Computed values

Formula; Symmetry; Case; measured; Method; Remark; Result
trigonal cadmium zinc telluride (CdZnTe2); #156; uniaxial strain ε = -0.75% along [11-20]; -; bond-order (force field); -; softest optical mode frequency at q = 0 (negative if unstable) 61.85 cm⁻¹
beta-hafnium chloronitride; -; +2.4% (0001) biaxial strain, out-of-plane dimension fixed; -; PBE+D3(BJ); -; εs 11.1
monoclinic ZrO2; P21/c; -3% biaxial strain in the (001) plane; -; vdW-DF-cx; -; effective mass of electrons 1.91 m_0
hexagonal indium aluminum oxide (InAlO3); #194; biaxial ε∥ = +1.5%, (0001) plane; -; r²SCAN; -; effective mass of electrons 0.29 m_0
rhombohedral dichromium tritelluride; #148; uniaxial strain ε = +1.2% along [0001]; unstrained Cr2Te3 (P-31c): density = 7 g/cm³; LDA; -; "lattice parameter a 6.617 Å; length of lattice vector c 17.31 Å; ρ_calc 7.390 g cm⁻³; ⟨dNN⟩ 2.648 Å; shortest bond length from Te to its first coordination sphere 2.642 Å; maximum first-shell Te–neighbour separation r_max 2.667 Å"
cubic tricobalt tetraoxide; -; -; formation enthalpy = -1.34 eV/atom (spinel, 298 K); GGA-PBEsol; doubtful: it includes the strain energy of another functional's geometry; formation energy per atom -1.04 eV per atom
monoclinic indium chromium bromide (InCrBr3); #14; -1.5% (001) biaxial strain, out-of-plane dimension fixed; -; r2SCAN+rVV10; -; highest spin moment of any atom 3.780 μB
tetragonal hafnium germanate; #119; -; -; GGA-PBE; -; effective mass of electrons 0.51 m_0
InGa2As3; Cm; -; -; LDA; doubtful: it includes the strain energy of another functional's geometry; energy measured from that of the Pm ordering with an unlike-pair fraction of 50% 6.417 meV/atom
tetragonal Mg2SSe; #115; uniaxial strain ε = -1.6% along [001]; -; r2SCAN+D3(BJ); -; V/N 24.0 Å^3/atom
monoclinic Zn3As2S2Cl8; #12; under 4 GPa; -; HSE06@PBE; -; computed band gap Eg 3.43 eV
rhombohedral Li3NbTe3S; #160; -; -; SevenNet-l3i5 (machine-learned potential); -; softest optical mode frequency at q = 0 (negative if unstable) 33.98 cm⁻¹
trigonal Ge2Ga2Te5; #164; -; -; LDA; -; density of states within about 0.2 eV of the Fermi energy 0.355 states/eV per atom
EuPbSeTe; R3m; -; -; GGA-PBEsol; -; formation energy per atom -1.14 eV per atom
cubic lanthanum copper titanium oxide (La2CuTiO6); #225; -; -; RPBE; -; "density of states within about 0.2 eV of the Fermi energy 0.426 states/eV per atom; highest spin moment of any atom 0.000 μB"
theta-aluminium oxide; #12; [010] axis strained by +1%, remaining dimensions unchanged; -; rigid-ion Morse (force field); -; "strain energy per atom 1.083 meV/atom; applied uniaxial stress (σ > 0 for tension) 3.762 GPa"